compound	symmetry	system	method	average DOS within approximately ±0.2 eV of the Fermi level [states/eV per atom]
MgAu3In2	P-3m1, #164	using the MgRh3In2 cell parameters	r2SCAN+SOC	0.267
TiWAlC	P-3m1, #164	-	r²SCAN	0.322